Computed values

| compound | symmetry | functional | remark | heat of formation [eV atom⁻¹] |
|---|---|---|---|---|
| Sr2CdO3 | P-3m1, No. 164 | MS-B86bl | doubtful: it includes the strain energy of another functional's geometry | -2.02 |